Simulation summary

formula & space group & case & experimental value & theory & remark & result \\
\hline
ScPbPI$_2$ & P$\bar{6}$m2 & - & - & HSE06 & - & calculated smallest direct gap 1.553 eV \\
Hg$_2$AsI & P3m1 & - & - & SevenNet-0 (machine-learned potential) & without LO-TO splitting & ω$_{max}$(Γ) 97 cm-1 \\
Pd & Fm-3m & - & C44 = 71.2 GPa (fcc, 0 K) & PBE & - & elastic constant C$_{44}$ 63.07 GPa \\
FePd & Pm$\bar{3}$m & at 1.5 GPa & FePd (disordered fcc, Fm-3m) at ambient pressure: saturation moment per atom = 1.5 μB (298 K, atomically disordered) & PBEsol & not the ground state & net spin moment 1.69 Bohr magnetons per atom \\
W$_2$ZnAl & P4/mmm & - & - & PBE & doubtful: it includes the strain energy of another functional's geometry & ΔE$_f$ 0.23 eV/atom \\
InAl$_2$Sb$_2$As & P3m1 & - & - & PBEsol & doubtful: the gap is so narrow that the bands may be inverted & hole conductivity effective mass (directional harmonic mean) 0.085 m_e \\
Nb$_2$Mo$_2$CP$_3$ & P3m1 & - & - & PBEsol & - & V/N 13.7 Å3/atom \\
ordered InSe$_{0.5}$S$_{0.5}$ & - & free-standing 2D crystal, under an in-plane biaxial strain of +1.2% & - & LDA & doubtful & electron affinity χ 4.82 eV \\
Na$_2$Ag$_2$SeTe & P4mm & - & - & r²SCAN+D3(BJ) & - & elastic constant C$_{33}$ 64.77 GPa; elastic constant C$_{44}$ 14.78 GPa; Poisson's ratio (Hill) 0.313; aggregate compressional wave velocity V$_P$ 3.328 km/s; transverse sound velocity v$_t$ of the polycrystalline aggregate 1.738 km/s; Debye temperature from elastic constants 203.7 K \\
TaSbO$_5$ & P2/m & +2.4% (001) biaxial strain & - & PBEsol & - & hole conductivity effective mass (directional harmonic mean) 1.678 m_e; mean in-plane normal stress in the tension-positive convention 10.63 GPa \\
Zn$_4$GeBr$_4$ & P$\bar{4}$3m & - & - & PBE & - & lowest zone-center optical phonon frequency (negative if imaginary) -121.2 cm-1 \\
ordered Ta$_{0.5}$Nb$_{0.5}$Co$_3$ & P4/mmm & - & - & PBE & - & length of lattice vector a 3.631 angstrom; c-axis length 7.262 angstrom; mass per unit volume 10.88 g/cm³; avg. NN distance r$_{NN}$ 2.567 angstrom; smallest first-neighbour distance of cobalt 2.566 angstrom; maximum distance from Co to its first-shell neighbors 2.569 angstrom \\
6H-SiC & P6$_3$mc & -2% (0001) biaxial strain & - & Tersoff (force field) & - & strain energy per atom 15.97 meV/atom; mean in-plane normal stress in the tension-positive convention -12.79 GPa \\
LaSbSc$_2$O$_6$ & R32 & at 4 GPa & - & r2SCAN & - & V/N 12.8 Å3/atom \\
SiMoTa$_2$O$_8$ & P$\bar{4}$m2 & - & - & PET-OMat-S (machine-learned potential) & - & V/N 10.6 Å3/atom \\
TiGeSiO6 & P2 & -1% uniaxial strain along [010] & - & GLLB-SC & doubtful & CBM effective mass 4.27 m_e \\